Calculated properties

orthorhombic FeCoB2 (space group Amm2), (010) face, thickness t = 7.2 Å / DFT (PBE) / density of states within about 0.2 eV of the Fermi level: 0.890 states/eV per atom / spin polarisation near the Fermi level: -49.25 % / largest spin moment on one atom: 2.102 μB
β-zirconium monosilicide, (110) face, thickness t = 10.5 Å / DFT (PBE) / density of states within about 0.2 eV of the Fermi level: 0.681 states/eV per atom
WMoSi4 (space group Cmmm) / DFT-LDA / density of states within about 0.2 eV of the Fermi level: 0.088 states/eV per atom
monoclinic Pt2NiCd (space group C2/m) / DFT (PBE) / density of states within about 0.2 eV of the Fermi level: 1.081 states/eV per atom / mean Fermi velocity: 3.057 10⁵ m/s
orthorhombic PtAuSn8 (space group C222), (010) face, thickness t = 17.6 Å / DFT (r2SCAN) (remark: doubtful) / density of states within about 0.2 eV of the Fermi level: 0.435 states/eV per atom
rocksalt tantalum carbide (space group Fm-3m) / vdW-DF-C09 / density of states within about 0.2 eV of the Fermi level: 0.310 states/eV per atom / mean Fermi velocity: 9.669 10⁵ m/s
rhombohedral CdGeSe3 (space group R3m), 2D form, thickness of 2 layers / DFT (PBE) / density of states within about 0.2 eV of the Fermi level: 0.575 states/eV per atom
TiVO4 (space group I-4m2), (100) surface, 5.7 Å film / DFT (PBE) / density of states within about 0.2 eV of the Fermi level: 0.249 states/eV per atom / spin polarisation near the Fermi level: 71.91 % / largest spin moment on one atom: 0.833 μB
hexagonal BaNa9 (space group P-6m2) / WC / density of states within about 0.2 eV of the Fermi level: 0.582 states/eV per atom
hexagonal copper(II) selenide (space group P63/mmc), (10-10) face, thickness t = 13.4 Å / DFT (PBEsol) / density of states within about 0.2 eV of the Fermi level: 0.665 states/eV per atom
orthorhombic iridium monosilicide / revPBE / density of states within about 0.2 eV of the Fermi level: 0.415 states/eV per atom
beta-iron monoboride, (001) face, thickness t = 7.9 Å / DFT-LDA / density of states within about 0.2 eV of the Fermi level: 0.762 states/eV per atom / spin polarisation near the Fermi level: -51.91 % / largest spin moment on one atom: 1.703 μB
orthorhombic MnVO4 (space group Cmmm) / DFT (r2SCAN) / density of states within about 0.2 eV of the Fermi level: 0.250 states/eV per atom / spin polarisation near the Fermi level: 98.36 % / largest spin moment on one atom: 2.639 μB
orthorhombic ZrTi2N3 (space group Immm) / DFT (PBEsol) / density of states within about 0.2 eV of the Fermi level: 0.408 states/eV per atom
trigonal Pt2Ga3 (space group P-3m1), (0001) face, thickness t = 21.0 Å / DFT (PBEsol) / density of states within about 0.2 eV of the Fermi level: 0.223 states/eV per atom
NaTl, (001) film, about 8 Å thick, with Mg for the outermost Na / revPBE+D3(BJ) / density of states within about 0.2 eV of the Fermi level: 0.668 states/eV per atom
Pt2GeSi, (100) film, about 7 Å thick ({110} on the underlying tetragonal axes), with Sn for the outermost Ge / DFT-LDA / density of states within about 0.2 eV of the Fermi level: 0.343 states/eV per atom
monoclinic iridium ditelluride (space group C2/m), (010) face, thickness t = 8.0 Å / DFT (r2SCAN) / density of states within about 0.2 eV of the Fermi level: 0.424 states/eV per atom
yttrium diboride, thin film exposing the (11-20) face, ≈10-Å-thick layer / DFT-LDA / density of states within about 0.2 eV of the Fermi level: 0.484 states/eV per atom
orthorhombic Zr4CN (space group Cmmm) / WC / density of states within about 0.2 eV of the Fermi level: 0.631 states/eV per atom
RhSn (space group P213), (001) surface, 7.6 Å film / optB88-vdW / density of states within about 0.2 eV of the Fermi level: 0.596 states/eV per atom
hexagonal hafnium (space group P6/mmm), (0001) face, thickness t = 10.1 Å / DFT-LDA / density of states within about 0.2 eV of the Fermi level: 0.826 states/eV per atom
D03 triiron aluminide, (110) face, thickness t = 8.1 Å / DFT-LDA / density of states within about 0.2 eV of the Fermi level: 1.022 states/eV per atom / spin polarisation near the Fermi level: -45.13 % / largest spin moment on one atom: 2.354 μB
orthorhombic PdNiSi2 (space group Pmn21), (100) face, thickness t = 11.9 Å / DFT (PBE) / density of states within about 0.2 eV of the Fermi level: 0.381 states/eV per atom